Relaxed structures from a DFT study of Fe on Si's site in SiC (F-43m)

They can include metastable forms and reference structures, such as a clean host or a free molecule. Learned potentials proposed many of the starting structures, and made any amorphous part.

A periodic cell (C108FeSi107, charge -1, net moment 5 μB), relaxed in HSE06:
216
Lattice="0 13.0701 0 -13.0701 0 0 0 0 13.0701" pbc="T T T"
Si -8.714 0 0
Si -4.357 0 0
Si -0.001 0 0
Si -10.893 2.178 0
Si -6.535 2.179 0
Si -2.18 2.178 0
Si -8.714 4.357 0
Si -4.357 4.357 0
Si -0.001 4.357 0
Si -10.893 6.535 0
Si -6.536 6.535 0
Si -2.179 6.535 0
Si -8.714 8.713 0
Si -4.357 8.713 0
Si -0.001 8.713 0
Si -10.893 10.892 0
Si -6.535 10.891 0
Si -2.18 10.891 0
C -11.982 1.089 1.089
C -7.623 1.09 1.088
C -3.272 1.09 1.086
C -9.802 3.269 1.088
C -5.446 3.268 1.089
C -1.092 3.269 1.087
C -11.983 5.449 1.086
C -7.624 5.446 1.089
C -3.269 5.446 1.089
C -9.803 7.62 1.086
C -5.446 7.623 1.089
C -1.091 7.624 1.089
C -11.983 9.8 1.088
C -7.623 9.8 1.087
C -3.268 9.801 1.089
C -9.803 11.98 1.089
C -5.442 11.98 1.086
C -1.092 11.979 1.088
Si -10.893 0 2.183
Si -2.184 0.001 2.174
Si -8.716 2.176 2.181
Si -4.357 2.179 2.178
Si -0.003 2.18 2.179
Si -10.894 4.361 2.174
Si -6.536 4.356 2.179
Si -2.179 4.357 2.178
Si -8.714 6.535 2.178
Si -4.357 6.535 2.178
Si -0.001 6.535 2.178
Si -10.891 8.708 2.174
Si -6.535 8.713 2.178
Si -2.178 8.714 2.179
Si -8.712 10.89 2.179
Si -4.357 10.891 2.178
Si 0.001 10.893 2.181
Si -6.531 13.069 2.174
C -9.802 1.09 3.267
C -5.445 1.09 3.266
C -1.105 1.088 3.253
C -11.981 3.282 3.253
C -7.624 3.268 3.267
C -3.27 3.269 3.266
C -9.802 5.447 3.266
C -5.446 5.446 3.267
C -1.092 5.448 3.266
C -11.983 7.622 3.266
C -7.623 7.622 3.266
C -3.268 7.624 3.267
C -9.804 9.787 3.253
C -5.444 9.8 3.266
C -1.091 9.802 3.267
C -11.983 11.98 3.267
C -7.61 11.981 3.253
C -3.27 11.979 3.266
Si -4.357 0 4.357
Si -0.003 0.011 4.355
Si -10.904 2.18 4.355
Si -6.538 2.176 4.359
Si -2.178 2.18 4.355
Si -8.716 4.354 4.359
Si -4.357 4.357 4.356
Si -0.002 4.356 4.355
Si -10.893 6.535 4.357
Si -6.535 6.535 4.357
Si -2.179 6.535 4.357
Si -8.712 8.714 4.355
Si -4.357 8.712 4.356
Si 0.001 8.715 4.359
Si -10.881 10.889 4.355
Si -6.536 10.89 4.355
Si -2.177 10.894 4.359
Si -8.712 13.058 4.355
C -7.624 1.09 5.445
C -3.268 1.089 5.446
C -12.051 1.158 5.377
C -9.803 3.269 5.445
C -5.445 3.269 5.445
C -1.105 3.282 5.447
C -11.982 5.446 5.446
C -7.623 5.447 5.445
C -3.272 5.449 5.445
C -9.803 7.624 5.446
C -5.442 7.62 5.445
C -1.092 7.622 5.445
C -11.983 9.801 5.445
C -7.61 9.787 5.447
C -3.269 9.8 5.445
C -9.735 11.912 5.377
C -5.446 11.98 5.446
C -1.091 11.98 5.445
Fe -10.893 0 6.535
Si -6.541 0 6.535
Si -2.174 0 6.535
Si -8.712 2.18 6.547
Si -4.357 2.178 6.535
Si -0.003 2.181 6.524
Si -10.893 4.351 6.535
Si -6.531 4.361 6.536
Si -2.184 4.361 6.534
Si -8.714 6.535 6.535
Si -4.357 6.535 6.535
Si -0.001 6.535 6.535
Si -10.893 8.718 6.535
Si -6.531 8.708 6.534
Si -2.184 8.708 6.536
Si -8.712 10.889 6.524
Si -4.357 10.891 6.535
Si -0.003 10.889 6.547
C -5.446 1.09 7.625
C -1.091 1.09 7.625
C -11.983 3.269 7.625
C -7.61 3.282 7.624
C -3.269 3.269 7.625
C -9.803 5.446 7.625
C -5.443 5.449 7.625
C -1.092 5.447 7.625
C -11.982 7.624 7.625
C -7.623 7.622 7.626
C -3.272 7.62 7.625
C -9.803 9.801 7.625
C -5.445 9.8 7.625
C -1.105 9.787 7.624
C -7.624 11.979 7.625
C -3.268 11.98 7.625
C -9.735 1.158 7.693
C -12.05 11.912 7.693
Si -8.712 0.011 8.716
Si -4.357 0 8.713
Si -10.881 2.18 8.715
Si -6.536 2.18 8.715
Si -2.177 2.176 8.711
Si -8.713 4.356 8.715
Si -4.357 4.357 8.714
Si 0.001 4.354 8.711
Si -10.893 6.535 8.713
Si -6.535 6.535 8.714
Si -2.179 6.535 8.714
Si -8.716 8.715 8.711
Si -4.357 8.712 8.714
Si -0.002 8.714 8.715
Si -10.904 10.889 8.716
Si -6.538 10.893 8.712
Si -2.178 10.89 8.715
Si -0.003 13.058 8.716
C -11.983 1.09 9.804
C -7.61 1.088 9.818
C -3.269 1.09 9.804
C -9.804 3.282 9.817
C -5.444 3.27 9.805
C -1.09 3.268 9.803
C -11.983 5.447 9.804
C -7.623 5.447 9.805
C -3.268 5.446 9.804
C -9.802 7.622 9.804
C -5.446 7.624 9.804
C -1.092 7.622 9.805
C -11.981 9.787 9.817
C -7.624 9.801 9.803
C -3.27 9.8 9.805
C -9.802 11.98 9.804
C -5.445 11.979 9.805
C -1.105 11.981 9.817
Si -10.893 0 10.887
Si -6.531 0.001 10.897
Si -8.713 2.18 10.891
Si -4.357 2.178 10.892
Si 0.001 2.176 10.89
Si -10.891 4.361 10.896
Si -6.535 4.357 10.892
Si -2.178 4.356 10.891
Si -8.714 6.535 10.892
Si -4.357 6.535 10.892
Si -0.001 6.535 10.892
Si -10.894 8.708 10.897
Si -6.536 8.714 10.891
Si -2.179 8.713 10.892
Si -8.716 10.893 10.89
Si -4.357 10.891 10.892
Si -0.003 10.89 10.891
Si -2.184 13.068 10.897
C -9.803 1.089 11.981
C -5.442 1.09 11.985
C -1.092 1.09 11.982
C -11.983 3.269 11.982
C -7.623 3.269 11.983
C -3.268 3.268 11.981
C -9.803 5.449 11.985
C -5.446 5.446 11.982
C -1.091 5.446 11.981
C -11.983 7.62 11.985
C -7.624 7.624 11.981
C -3.269 7.623 11.982
C -9.802 9.8 11.983
C -5.446 9.801 11.981
C -1.092 9.8 11.983
C -11.982 11.98 11.981
C -7.623 11.979 11.983
C -3.272 11.98 11.985

A periodic cell (C108FeSi107, net moment 4 μB), relaxed in HSE06:
216
Lattice="0 13.0701 0 -13.0701 0 0 0 0 13.0701" pbc="T T T"
Si -10.878 2.19 0.004
Si -6.536 2.179 0.001
Si -2.189 2.189 0.033
Si -13.068 4.359 0.002
Si -8.707 4.364 0.001
Si -4.359 4.36 0.006
Si -10.891 6.536 0
Si -6.535 6.535 0.001
Si -2.179 6.536 0.001
Si -8.712 8.712 -0.001
Si -4.363 8.707 0
Si -6.536 10.891 0
Si -2.189 10.878 0.004
Fe -13.062 13.063 0.008
Si -4.359 13.069 0.002
C -7.624 1.09 1.09
C -3.274 1.089 1.097
C -11.938 1.166 1.132
C -9.788 3.283 1.089
C -5.447 3.269 1.092
C -1.088 3.275 1.097
C -11.98 5.447 1.09
C -3.268 5.448 1.092
C -7.621 5.45 1.09
C -9.803 7.626 1.089
C -5.45 7.621 1.09
C -1.09 7.625 1.09
C -11.984 9.806 1.086
C -7.625 9.803 1.089
C -3.282 9.788 1.089
C -1.165 11.938 1.132
C -9.806 11.984 1.086
C -5.447 11.98 1.09
Si -10.892 0.006 2.178
Si -6.536 0.001 2.179
Si -13.066 2.19 2.192
Si -8.712 2.183 2.179
Si -4.362 2.18 2.185
Si -10.889 4.359 2.181
Si -6.536 4.359 2.18
Si -2.18 4.362 2.185
Si -8.713 6.537 2.179
Si -4.359 6.536 2.18
Si 0 6.536 2.179
Si -10.894 8.716 2.176
Si -6.537 8.713 2.179
Si -2.183 8.712 2.179
Si -8.716 10.894 2.176
Si -4.359 10.89 2.181
Si -0.006 10.892 2.178
Si -2.189 13.067 2.192
C -9.798 1.093 3.272
C -5.449 1.09 3.271
C -1.092 1.092 3.271
C -11.981 3.283 3.282
C -7.623 3.27 3.27
C -3.269 3.269 3.27
C -9.801 5.449 3.269
C -5.446 5.446 3.27
C -1.09 5.449 3.271
C -11.981 7.626 3.267
C -7.625 7.625 3.268
C -3.27 7.623 3.27
C -9.804 9.804 3.266
C -5.449 9.801 3.269
C -1.093 9.798 3.272
C -11.984 11.984 3.264
C -7.625 11.981 3.267
C -3.282 11.981 3.282
Si -8.712 0.001 4.358
Si -4.363 0 4.364
Si -0.002 0.002 4.356
Si -10.892 2.183 4.358
Si -6.536 2.18 4.359
Si -2.179 2.179 4.359
Si -8.713 4.359 4.357
Si -4.357 4.358 4.359
Si 0 4.364 4.364
Si -10.891 6.537 4.357
Si -6.536 6.536 4.358
Si -2.18 6.536 4.359
Si -8.715 8.715 4.356
Si -4.359 8.713 4.357
Si -0.001 8.712 4.358
Si -10.894 10.894 4.354
Si -6.537 10.892 4.357
Si -2.183 10.892 4.358
C -11.981 1.09 5.446
C -7.623 1.09 5.448
C -3.269 1.09 5.448
C -9.8 3.27 5.447
C -5.445 3.268 5.448
C -1.09 3.269 5.448
C -7.623 5.446 5.447
C -3.268 5.445 5.448
C -11.98 5.45 5.449
C -9.802 7.625 5.445
C -5.446 7.623 5.447
C -1.09 7.623 5.448
C -11.981 9.803 5.445
C -7.625 9.802 5.445
C -3.27 9.801 5.447
C -9.803 11.981 5.445
C -5.45 11.98 5.449
C -1.09 11.981 5.446
Si -10.891 0.001 6.534
Si -6.535 -0.001 6.535
Si -2.179 -0.001 6.534
Si -8.711 2.18 6.534
Si -4.356 2.178 6.537
Si 0.001 2.179 6.534
Si -10.89 4.359 6.534
Si -6.534 4.357 6.536
Si -2.178 4.356 6.537
Si -8.713 6.536 6.534
Si -4.357 6.534 6.536
Si 0.001 6.535 6.535
Si -10.891 8.713 6.533
Si -6.536 8.713 6.534
Si -2.18 8.712 6.534
Si -8.713 10.892 6.533
Si -4.359 10.89 6.534
Si 0 10.891 6.534
C -9.799 1.09 7.621
C -5.445 1.089 7.625
C -1.088 1.088 7.625
C -11.979 3.269 7.623
C -7.622 3.268 7.625
C -3.266 3.266 7.628
C -9.8 5.446 7.624
C -5.444 5.445 7.626
C -1.089 5.445 7.626
C -11.98 7.621 7.62
C -7.623 7.623 7.624
C -3.268 7.622 7.625
C -9.801 9.801 7.621
C -5.446 9.801 7.624
C -1.09 9.799 7.621
C -11.98 11.98 7.624
C -7.621 11.98 7.62
C -3.268 11.979 7.623
Si -8.707 0 8.707
Si -10.886 2.18 8.708
Si -6.533 2.178 8.714
Si -2.175 2.175 8.713
Si -13.064 4.36 8.711
Si -8.711 4.358 8.713
Si -4.355 4.355 8.715
Si -10.89 6.536 8.711
Si -6.534 6.534 8.713
Si -2.178 6.533 8.714
Si -8.713 8.713 8.712
Si -4.357 8.711 8.713
Si 0 8.707 8.707
Si -10.889 10.89 8.711
Si -6.536 10.89 8.711
Si -2.18 10.886 8.708
Si -13.068 13.069 8.712
Si -4.359 13.065 8.711
C -11.973 1.089 9.796
C -7.622 1.09 9.801
C -3.267 1.087 9.803
C -9.8 3.269 9.801
C -5.443 3.266 9.804
C -1.087 3.268 9.803
C -11.979 5.448 9.802
C -7.622 5.445 9.803
C -3.266 5.443 9.804
C -9.8 7.623 9.801
C -5.445 7.622 9.803
C -1.09 7.622 9.801
C -11.981 9.788 9.788
C -7.623 9.801 9.801
C -3.269 9.8 9.801
C -9.788 11.981 9.788
C -5.447 11.979 9.802
C -1.088 11.973 9.796
Si -6.536 -0.001 10.891
Si -13.037 2.189 10.882
Si -8.711 2.179 10.891
Si -4.357 2.175 10.895
Si -10.886 4.362 10.89
Si -6.533 4.356 10.892
Si -2.175 4.357 10.895
Si -8.711 6.536 10.89
Si -4.356 6.533 10.892
Si 0.001 6.536 10.891
Si -10.892 8.712 10.888
Si -6.536 8.712 10.89
Si -2.179 8.711 10.891
Si -13.066 10.878 10.881
Si -8.712 10.892 10.888
Si -4.362 10.886 10.89
Si -2.189 13.038 10.881
Si -10.878 13.067 10.881
C -1.14 1.14 11.93
C -11.938 11.938 11.905
C -9.799 1.092 11.979
C -5.446 1.088 11.982
C -11.973 3.275 11.982
C -7.622 3.269 11.98
C -3.268 3.268 11.983
C -9.799 5.449 11.981
C -5.445 5.445 11.981
C -1.088 5.446 11.982
C -11.981 7.625 11.98
C -7.622 7.623 11.98
C -3.269 7.622 11.98
C -9.798 9.798 11.977
C -5.449 9.799 11.981
C -1.092 9.8 11.979
C -7.624 11.981 11.98
C -3.274 11.973 11.982
Si -8.715 0.002 13.068
Si -0.002 8.715 13.068
Si -10.892 10.892 13.064

A periodic cell (C108FeSi107, charge +1, net moment 1 μB), relaxed in HSE06:
216
Lattice="0 13.0701 0 -13.0701 0 0 0 0 13.0701" pbc="T T T"
Si -8.706 0 0
Si -4.364 0 0
Fe 0 0 0
Si -6.535 2.18 0
Si -2.192 2.19 0.026
Si -4.36 4.359 0.004
Si 0 4.362 0
Si -10.891 6.535 0
Si -6.535 6.535 0
Si -2.179 6.535 0
Si -8.711 8.711 0.004
Si 0 8.708 0
Si -10.878 10.88 0.026
Si -6.535 10.89 0
C -11.967 1.086 1.086
C -7.624 1.089 1.089
C -3.277 1.093 1.093
C -9.804 3.265 1.089
C -5.448 3.269 1.09
C -1.091 3.272 1.092
C -11.981 5.445 1.089
C -7.625 5.446 1.089
C -3.268 5.447 1.09
C -9.802 7.623 1.09
C -5.445 7.624 1.089
C -1.089 7.625 1.089
C -11.979 9.798 1.092
C -7.622 9.801 1.09
C -3.267 9.805 1.089
C -9.793 11.977 1.093
C -5.446 11.981 1.089
C -1.103 11.984 1.086
Si -6.535 0 2.18
Si -2.192 0.026 2.19
Si -8.711 2.177 2.178
Si -4.366 2.184 2.184
Si -0.024 2.183 2.183
Si -10.892 4.357 2.176
Si -6.537 4.358 2.18
Si -2.183 4.364 2.184
Si -8.713 6.534 2.18
Si -4.357 6.536 2.18
Si 0 6.535 2.179
Si -10.887 8.706 2.184
Si -6.534 8.712 2.18
Si -2.178 8.713 2.176
Si -13.046 10.887 2.183
Si -8.704 10.886 2.184
Si -4.359 10.893 2.178
Si -10.878 13.044 2.19
C -9.804 1.088 3.265
C -5.448 1.09 3.269
C -1.091 1.091 3.272
C -11.981 3.26 3.26
C -7.626 3.267 3.267
C -3.269 3.268 3.269
C -9.804 5.444 3.267
C -5.446 5.446 3.268
C -1.089 5.447 3.268
C -11.981 7.623 3.268
C -7.624 7.624 3.268
C -3.266 7.626 3.267
C -9.802 9.801 3.269
C -5.444 9.803 3.267
C -1.09 9.81 3.26
C -11.979 11.978 3.272
C -7.622 11.98 3.269
C -3.266 11.981 3.265
Si -4.36 0.004 4.359
Si 0 0 4.362
Si -10.892 2.176 4.357
Si -6.537 2.18 4.359
Si -2.183 2.184 4.364
Si -8.714 4.357 4.357
Si -4.358 4.359 4.359
Si -0.003 4.357 4.357
Si -10.891 6.534 4.358
Si -6.535 6.535 4.358
Si -2.179 6.536 4.358
Si -13.067 8.713 4.357
Si -8.712 8.711 4.359
Si -4.356 8.713 4.357
Si -10.887 10.886 4.364
Si -6.534 10.89 4.359
Si -2.178 10.894 4.357
Si -8.711 13.066 4.359
C -11.981 1.089 5.445
C -7.625 1.089 5.446
C -3.268 1.089 5.447
C -9.804 3.266 5.444
C -5.446 3.268 5.447
C -1.089 3.268 5.447
C -11.981 5.444 5.444
C -7.625 5.446 5.446
C -3.267 5.446 5.446
C -9.803 7.624 5.446
C -5.445 7.624 5.446
C -1.089 7.626 5.444
C -11.981 9.802 5.447
C -7.624 9.802 5.447
C -3.266 9.804 5.444
C -9.802 11.98 5.447
C -5.445 11.981 5.446
C -1.089 11.981 5.445
Si -10.891 0 6.535
Si -6.535 0 6.535
Si -2.179 0 6.535
Si -8.713 2.179 6.534
Si -4.357 2.179 6.536
Si 0 2.179 6.535
Si -10.891 4.357 6.534
Si -6.535 4.358 6.535
Si -2.179 4.357 6.536
Si -8.713 6.535 6.535
Si -4.357 6.535 6.535
Si 0 6.535 6.535
Si -10.891 8.712 6.536
Si -6.535 8.712 6.535
Si -2.179 8.712 6.534
Si -8.713 10.891 6.536
Si -4.357 10.891 6.534
Si 0 10.891 6.535
C -9.802 1.089 7.623
C -5.445 1.089 7.625
C -1.089 1.089 7.625
C -11.981 3.268 7.623
C -7.624 3.268 7.624
C -3.266 3.266 7.626
C -9.803 5.446 7.624
C -5.445 5.446 7.625
C -1.089 5.444 7.626
C -11.981 7.626 7.626
C -7.625 7.624 7.625
C -3.267 7.624 7.624
C -9.804 9.804 7.626
C -5.446 9.802 7.624
C -1.089 9.802 7.623
C -11.981 11.981 7.625
C -7.625 11.981 7.625
C -3.268 11.98 7.623
Si -8.711 0.004 8.711
Si 0 0 8.708
Si -10.887 2.184 8.706
Si -6.534 2.18 8.712
Si -2.178 2.176 8.713
Si -13.067 4.357 8.714
Si -8.712 4.359 8.711
Si -4.356 4.357 8.713
Si -10.891 6.536 8.713
Si -6.535 6.535 8.712
Si -2.179 6.534 8.713
Si -8.714 8.713 8.713
Si -4.358 8.711 8.711
Si -0.003 8.713 8.714
Si -10.892 10.894 8.713
Si -6.537 10.89 8.712
Si -2.183 10.886 8.706
Si -4.36 13.066 8.711
C -11.979 1.091 9.798
C -7.622 1.09 9.801
C -3.266 1.088 9.805
C -9.802 3.268 9.802
C -5.444 3.267 9.803
C -1.09 3.26 9.81
C -11.981 5.447 9.802
C -7.624 5.446 9.802
C -3.266 5.444 9.804
C -9.804 7.626 9.804
C -5.446 7.624 9.802
C -1.089 7.623 9.802
C -11.981 9.81 9.81
C -7.626 9.803 9.803
C -3.269 9.801 9.802
C -9.804 11.981 9.805
C -5.448 11.98 9.801
C -1.091 11.978 9.798
Si -10.878 0.026 10.88
Si -6.535 0 10.89
Si -13.046 2.183 10.887
Si -8.704 2.184 10.886
Si -4.359 2.177 10.893
Si -10.887 4.364 10.886
Si -6.534 4.358 10.89
Si -2.178 4.357 10.894
Si -8.713 6.536 10.891
Si -4.357 6.534 10.891
Si 0 6.535 10.891
Si -10.892 8.713 10.894
Si -6.537 8.712 10.89
Si -2.183 8.706 10.886
Si -8.711 10.893 10.893
Si -4.366 10.886 10.886
Si -0.024 10.887 10.887
Si -2.192 13.044 10.88
C -9.793 1.093 11.977
C -5.446 1.089 11.981
C -1.103 1.086 11.984
C -11.979 3.272 11.979
C -7.622 3.269 11.98
C -3.267 3.265 11.982
C -9.802 5.447 11.981
C -5.445 5.446 11.981
C -1.089 5.445 11.982
C -11.981 7.625 11.982
C -7.625 7.624 11.981
C -3.268 7.623 11.981
C -9.804 9.805 11.982
C -5.448 9.801 11.98
C -1.091 9.798 11.979
C -11.967 11.984 11.984
C -7.624 11.981 11.981
C -3.277 11.977 11.977
Si -10.878 2.19 13.044
Si -2.192 10.88 13.044
Si -8.711 4.359 13.067
Si -4.36 8.711 13.067

A periodic cell (C108FeSi107, charge +2, net moment 2 μB), relaxed in HSE06:
216
Lattice="0 13.0701 0 -13.0701 0 0 0 0 13.0701" pbc="T T T"
Si -8.717 0.004 0.006
Si -4.357 0.011 0
Si -10.892 2.178 0
Si -6.537 2.178 0
Si -2.176 2.178 0
Si -4.357 4.345 0
Si -13.066 4.353 0.006
Si -10.892 6.533 0
Si -2.157 6.514 0.038
Si -13.059 8.713 0
Si -8.725 8.713 0
Fe -4.357 8.713 0
Si -10.892 10.894 0
Si -6.556 10.913 0.038
C -11.982 1.088 1.09
C -7.625 1.091 1.09
C -3.268 1.089 1.089
C -9.801 3.269 1.09
C -5.446 3.267 1.089
C -1.088 3.266 1.09
C -11.979 5.445 1.09
C -3.265 5.438 1.092
C -7.62 5.451 1.091
C -9.803 7.625 1.089
C -5.456 7.614 1.099
C -1.081 7.621 1.092
C -11.981 9.802 1.089
C -7.632 9.806 1.092
C -3.257 9.813 1.099
C -9.804 11.982 1.09
C -5.449 11.989 1.092
C -1.094 11.976 1.091
Si -10.893 0.002 2.18
Si -6.544 0.013 2.188
Si -2.179 0.004 2.177
Si -13.068 2.177 2.18
Si -8.715 2.18 2.18
Si -4.357 2.178 2.18
Si -2.169 4.344 2.188
Si -10.89 4.355 2.18
Si -6.534 4.352 2.177
Si -13.057 6.526 2.188
Si -8.718 6.536 2.177
Si -4.318 6.514 2.2
Si -10.892 8.713 2.18
Si -2.157 8.675 2.2
Si -6.556 8.752 2.2
Si -13.066 10.891 2.177
Si -8.726 10.901 2.188
Si -4.395 10.913 2.2
C -9.803 1.09 3.267
C -5.446 1.091 3.269
C -1.09 1.087 3.266
C -11.98 3.267 3.267
C -7.623 3.27 3.266
C -3.267 3.266 3.269
C -9.8 5.447 3.266
C -1.088 5.445 3.269
C -5.447 5.451 3.263
C -11.979 7.624 3.269
C -7.62 7.623 3.263
C -3.265 7.621 3.276
C -9.804 9.803 3.269
C -5.449 9.806 3.276
C -1.094 9.804 3.263
C -11.983 11.98 3.266
C -7.626 11.982 3.269
C -3.266 11.976 3.263
Si -8.717 0.004 4.36
Si -4.363 0.004 4.361
Si 0 0 4.357
Si -10.892 2.178 4.358
Si -6.537 2.18 4.359
Si -2.176 2.177 4.359
Si -13.067 4.353 4.36
Si -8.714 4.356 4.357
Si -4.35 4.353 4.361
Si -10.89 6.533 4.359
Si -6.534 6.536 4.361
Si -2.169 6.526 4.37
Si -13.066 8.707 4.361
Si -8.717 8.72 4.361
Si -4.357 8.713 4.368
Si -10.893 10.894 4.359
Si -6.544 10.901 4.37
Si -2.179 10.891 4.361
C -11.981 1.089 5.445
C -7.624 1.09 5.446
C -3.267 1.088 5.444
C -9.802 3.268 5.445
C -5.446 3.269 5.444
C -1.089 3.267 5.446
C -11.98 5.446 5.446
C -7.623 5.447 5.443
C -3.267 5.445 5.448
C -9.801 7.624 5.444
C -5.446 7.625 5.446
C -1.088 7.624 5.448
C -11.982 9.803 5.444
C -7.625 9.803 5.448
C -3.268 9.802 5.446
C -9.803 11.981 5.446
C -5.446 11.982 5.448
C -1.09 11.98 5.443
Si -10.892 0.001 6.535
Si -6.537 0.002 6.537
Si -2.176 0.002 6.533
Si -13.069 2.178 6.535
Si -8.715 2.178 6.535
Si -4.357 2.178 6.535
Si -10.892 4.355 6.535
Si -6.537 4.355 6.533
Si -2.176 4.355 6.537
Si -13.068 6.533 6.537
Si -8.715 6.533 6.533
Si -4.357 6.533 6.535
Si -10.892 8.713 6.535
Si -6.537 8.713 6.535
Si -2.176 8.713 6.535
Si -13.068 10.894 6.533
Si -8.715 10.894 6.537
Si -4.357 10.894 6.535
C -9.802 1.089 7.625
C -5.446 1.088 7.626
C -1.089 1.09 7.624
C -11.981 3.268 7.625
C -7.624 3.267 7.624
C -3.267 3.269 7.626
C -9.803 5.446 7.624
C -5.446 5.445 7.622
C -1.09 5.447 7.627
C -11.982 7.624 7.626
C -7.625 7.624 7.622
C -3.268 7.625 7.624
C -9.801 9.803 7.626
C -5.446 9.802 7.624
C -1.088 9.803 7.622
C -11.98 11.981 7.624
C -7.623 11.98 7.627
C -3.267 11.982 7.622
Si -13.067 0.004 8.71
Si -8.714 0 8.713
Si -4.35 0.004 8.709
Si -10.892 2.178 8.712
Si -6.537 2.177 8.711
Si -2.176 2.18 8.711
Si -8.717 4.353 8.71
Si -4.363 4.353 8.709
Si 0 4.356 8.713
Si -10.893 6.533 8.711
Si -6.544 6.526 8.701
Si -2.179 6.536 8.709
Si -13.066 8.72 8.709
Si -8.717 8.707 8.709
Si -4.357 8.713 8.702
Si -10.89 10.894 8.711
Si -6.534 10.891 8.709
Si -2.169 10.901 8.701
C -11.98 1.09 9.803
C -7.623 1.087 9.804
C -3.267 1.091 9.802
C -9.803 3.267 9.803
C -5.446 3.266 9.802
C -1.09 3.27 9.804
C -11.983 5.447 9.804
C -7.626 5.444 9.801
C -3.266 5.451 9.807
C -9.804 7.624 9.802
C -5.449 7.621 9.794
C -1.094 7.623 9.807
C -11.979 9.803 9.802
C -7.62 9.804 9.807
C -3.265 9.806 9.794
C -9.8 11.98 9.804
C -5.447 11.976 9.807
C -1.088 11.982 9.801
Si -10.89 0.002 10.89
Si -6.534 0.004 10.893
Si -2.169 0.013 10.883
Si -13.068 2.18 10.89
Si -8.715 2.177 10.89
Si -4.357 2.178 10.89
Si -6.544 4.344 10.883
Si -10.893 4.355 10.89
Si -2.179 4.352 10.893
Si -13.066 6.536 10.893
Si -8.726 6.526 10.883
Si -4.395 6.514 10.87
Si -10.892 8.713 10.89
Si -6.556 8.675 10.87
Si -2.157 8.752 10.87
Si -13.057 10.901 10.883
Si -8.718 10.891 10.893
Si -4.318 10.913 10.87
C -9.801 1.088 11.981
C -5.446 1.089 11.981
C -1.088 1.091 11.981
C -11.982 3.269 11.981
C -7.625 3.266 11.981
C -3.268 3.267 11.981
C -9.804 5.445 11.981
C -5.449 5.438 11.978
C -1.094 5.451 11.979
C -11.981 7.625 11.981
C -7.632 7.621 11.978
C -3.257 7.614 11.971
C -9.803 9.802 11.981
C -5.456 9.813 11.971
C -1.081 9.806 11.978
C -11.979 11.982 11.981
C -7.62 11.976 11.979
C -3.265 11.989 11.978
Si -6.556 6.514 13.032
Si -2.157 10.913 13.032
Si -13.066 0.004 13.064
Si -8.717 4.353 13.064
